DFT results

Hf3SnO8 (I-42m) by r2SCAN meta-GGA -> mean electronic relative permittivity 4.672, long-wavelength refractive index (mean over directions) 2.162, birefringence (extraordinary less ordinary index) -0.094
Cs₂AgRhCl₆ (Fm-3m), on the lattice of Cs2KRhCl6 by r2SCAN meta-GGA (remark: doubtful) -> mean electronic relative permittivity 3.929, long-wavelength refractive index (mean over directions) 1.982